When diffusion of the pair of substitutional Mo and a vacancy on Al sites along the Σ5 (310)[001] symmetric tilt grain boundary in L12 Al3Sc is calculated with RPBE (remark: not checked against measurements), the diffusion barrier along [001] is 2.60 eV, the diffusion barrier along [1-30] is 3.89 eV, the migration barrier along the easiest direction, referenced to bulk is 0.69 eV and the migration barrier in the easiest direction minus the bulk's, plus the segregation energy is -1.60 eV.
We ran PBEsol on r2SCAN geometries on vacancy-assisted Ga migration in HfN (hafnium nitride) (space group Fm-3m) (on N's site, paired with a vacancy of N) (remark: not checked against measurements; activation energies built on it missed their lab check) and found that its 3D migration barrier is 3.55 eV and its highest saddle-point energy for solute jumps, relative to the most stable solute–vacancy pair is 3.55 eV.
When Na migration by the vacancy mechanism in HfB2 (space group P6/mmm) (on Hf's site, paired with a vacancy of Hf) is calculated with optB86b-vdW on r2SCAN geometries (remark: not checked against measurements; activation energies built on it missed their lab check), the Em in the (001) plane is 5.39 eV, the upper-bound activation energy for migration in three dimensions is 8.90 eV and the highest saddle-point energy for solute jumps, relative to the most stable solute–vacancy pair is 2.29 eV.
When vacancy-assisted Ta migration in Pd₂Si (palladium silicide) (space group P-62m) (on Pd's site, paired with a vacancy of Pd) is calculated with RPBE on r2SCAN geometries (remark: not checked against measurements; activation energies built on it missed their lab check), the diffusion barrier along [001] is 1.43 eV, the upper-bound activation energy for migration in three dimensions is 1.67 eV and the highest saddle-point energy for solute jumps, relative to the most stable solute–vacancy pair is 1.43 eV.
When vacancy-assisted Y migration in TiN (titanium nitride) (space group Fm-3m) (on Ti's site, paired with a vacancy of Ti) is calculated with RPBE on r2SCAN geometries (remark: not checked against measurements; activation energies built on it missed their lab check), the 3D migration barrier is 3.37 eV and the highest saddle-point energy for solute jumps, relative to the most stable solute–vacancy pair is 3.37 eV.
When interstitial Ge diffusion in N₅Ta₄ (space group I4/m) is calculated with optB86b-vdW on r2SCAN geometries (remark: not checked against measurements; a lower path may be missing), the diffusion barrier along [001] is 3.64 eV, the upper-bound activation energy for migration in three dimensions is 4.72 eV and the dissolution energy of Ge at the rate-limiting saddle point (reference: bulk germanium) is 8.16 eV.
When vacancy-assisted Sn migration in RuTi (space group Pm-3m) (on Ti's site, paired with a vacancy of Ti) is calculated with RPBE on r2SCAN geometries (remark: not checked against measurements; an upper bound; activation energies built on it missed their lab check), the 3D migration barrier is 2.49 eV and the highest saddle-point energy for solute jumps, relative to the most stable solute–vacancy pair is 2.35 eV.
We ran PBEsol on r2SCAN geometries on interstitial Li diffusion in TiC (titanium carbide) (space group Fm-3m) (remark: not checked against measurements) and found that its 3D migration barrier is 1.55 eV and its dissolution energy of Li at the rate-limiting saddle point (reference: bulk lithium) is 5.42 eV.
When vacancy-assisted Si migration in NbC (niobium carbide) (space group Fm-3m) (on C's site, paired with a vacancy of C) is calculated with HSE06 on r2SCAN geometries (remark: not checked against measurements; a hybrid on so coarse a k-mesh is unreliable in a metal; activation energies built on it missed their lab check), the 3D migration barrier is 2.34 eV and the highest saddle-point energy for solute jumps, relative to the most stable solute–vacancy pair is 2.34 eV.
When vacancy-assisted Cd migration in VN (vanadium nitride) (space group P-6m2) (on N's site, paired with a vacancy of N) is calculated with RPBE on r2SCAN geometries (remark: not checked against measurements; a structure wasn't relaxed in its final electronic state; an upper bound; activation energies built on it missed their lab check), the Em in the (001) plane is 3.14 eV, the upper-bound activation energy for migration in three dimensions is 3.53 eV and the highest saddle-point energy for solute jumps, relative to the most stable solute–vacancy pair is 1.51 eV.
We ran PBEsol on r2SCAN geometries on migration of the Al vacancy in AlIr (space group Pm-3m) (self-diffusion) (remark: not checked against measurements; an upper bound; activation energies built on it missed their lab check) and found that its 3D migration barrier is 2.40 eV.
When vacancy-assisted Na migration in AlSc (space group Pm-3m) (on Sc's site, paired with a vacancy of Sc) is calculated with RPBE on r2SCAN geometries (remark: not checked against measurements; the whole cell distorts, so it may depend on the cell's size; an upper bound; activation energies built on it missed their lab check), the 3D migration barrier is 1.50 eV and the highest saddle-point energy for solute jumps, relative to the most stable solute–vacancy pair is 1.01 eV.
When interstitial Ge diffusion in RuSi (ruthenium monosilicide) (space group Pm-3m) is calculated with RPBE on r2SCAN geometries (remark: not checked against measurements), the Em in the (100) plane is 0.83 eV, the 3D migration barrier is 0.83 eV, the dissolution energy of Ge at the rate-limiting saddle point (reference: bulk germanium) is 7.73 eV, the relative energy of the true interstitial configuration, referenced to the most stable configuration with the atom on a host site is 0.62 eV and the migration barrier for purely interstitial diffusion, without occupying a host lattice site is 0.38 eV.
We ran r2SCAN on diffusion of the pair of substitutional Al and a vacancy on Si sites in bulk MnP-type NiSi (remark: not checked against measurements) and found that its diffusion barrier is 1.44 eV.
We ran r2SCAN on diffusion of F interstitials along the Σ3 (111) symmetric tilt boundary with [1-10] tilt axis in CsCl-type RhAl (remark: not checked against measurements) and found that its diffusion barrier along [1-10] is 1.07 eV, its diffusion barrier along [11-2] is 1.07 eV, its migration barrier along the easiest direction, referenced to bulk is 0.41 eV and its migration barrier in the easiest direction minus the bulk's, plus the segregation energy is -1.58 eV.
When vacancy-assisted Sc migration in Ag (silver) (space group Fm-3m) (on Ag's site, paired with a vacancy of Ag) is calculated with RPBE on r2SCAN geometries (remark: not checked against measurements), the 3D migration barrier is 0.59 eV, the highest saddle-point energy for solute jumps, relative to the most stable solute–vacancy pair is 0.59 eV and the solute–vacancy binding energy (positive = attractive) is 0.03 eV.